Calculations on KBaSb (potassium barium antimonide) (Pnma, no. 62) with DFT (PBE) yield a formation energy from the elements of -0.80 eV/atom.

Calculations on In$_2$SnTeBr$_2$ (Cmmm, no. 65) with r2SCAN+rVV10 yield a formation energy from the elements of -0.56 eV/atom.

With DFT (r2SCAN), we obtain for the Ba-Mg-Pt compound BaMg$_3$Pt$_2$ (P6/mmm, no. 191) a formation energy from the elements of -0.64 eV/atom.

With DFT (PBE), we obtain for CsNaTiO$_3$ (cesium sodium titanium oxide) (Cmcm, no. 63) a formation energy from the elements of -2.41 eV/atom.

With DFT (PBE), we obtain for rubidium selenide (Rb$_2$Se) (P4$_2$/mnm, no. 136) a formation energy from the elements of -0.98 eV/atom.

Calculations on LiMoS$_2$ (lithium molybdenum sulfide) (P$\bar{1}$, no. 2) with r2SCAN+rVV10 yield a formation energy from the elements of -1.15 eV/atom.

With DFT (PBE), we obtain for NaLuS2 (R-3m) a formation energy from the elements of -1.83 eV/atom.

With r2SCAN+U, we obtain for Ni2O(PO4) (I41/amd) a formation energy from the elements of -1.75 eV/atom.

With DFT (PBE), we obtain for ScCrHfO5 (Cc) a formation energy from the elements of -2.95 eV/atom.

Calculations on the Co-Be compound CoBe$_3$ (I4/mmm, no. 139) with DFT (r2SCAN) yield a formation energy from the elements of -0.19 eV/atom.

Calculations on Cs2CrI4 (P21/c) with r2SCAN+rVV10 yield a formation energy from the elements of -1.23 eV/atom.

With DFT (r2SCAN), we obtain for LiYPt2P2 (P-3m1) a formation energy from the elements of -1.09 eV/atom.

With r2SCAN+U, we obtain for RaNiMn$_2$O$_6$ (radium nickel manganese oxide) (Cm, no. 8) a formation energy from the elements of -2.07 eV/atom.

With DFT (r2SCAN), we obtain for CdMn$_3$Te$_4$ (cadmium manganese telluride) (P$\bar{4}$m2, no. 115) a formation energy from the elements of -0.58 eV/atom.

With r2SCAN+rVV10, we obtain for CuHgSeCl (Pbam) a formation energy from the elements of -0.48 eV/atom.

With DFT (r2SCAN), we obtain for Li4SiO4 (Cmcm) a formation energy from the elements of -2.55 eV/atom. Experimentally, Li4SiO4 (P21/m) has a formation enthalpy of -552.5 kcal/mol (298 K, crystalline, from the elements).

With r2SCAN+rVV10, we obtain for PbS (P4/nmm) a formation energy from the elements of -0.53 eV/atom. When PbS (Fm-3m) is measured, the formation enthalpy is -0.5203 eV/atom (298 K).

With DFT (r2SCAN), we obtain for lithium orthoplumbate (Li$_4$PbO$_4$) (Cmcm, no. 63) a formation energy from the elements of -1.74 eV/atom.

Calculations on Ba2Zn2Sb3As (P4mm) with r2SCAN+rVV10 yield a formation energy from the elements of -0.79 eV/atom.

Calculations on Au2TiIn (Fm-3m) with DFT (r2SCAN) yield a formation energy from the elements of -0.34 eV/atom.

Calculations on Li$_2$CaBeF$_6$ (lithium calcium beryllium fluoride) (F222, no. 22) with r2SCAN0 yield a formation energy from the elements of -3.56 eV/atom.

Calculations on NiAs-type chromium(II) sulfide with r2SCAN+rVV10 yield a formation energy from the elements of -0.88 eV/atom. Experimentally, CrS (phase not stated) has a formation enthalpy of -155.64 kJ/mol (298 K).

With DFT (PBEsol), we obtain for Pb$_7$Te$_6$I$_2$ (P1, no. 1) a formation energy from the elements of -0.39 eV/atom.

Calculations on K$_2$LiScAs$_2$ (potassium lithium scandium arsenide) (Ibam, no. 72) with HSEsol yield a formation energy from the elements of -0.94 eV/atom.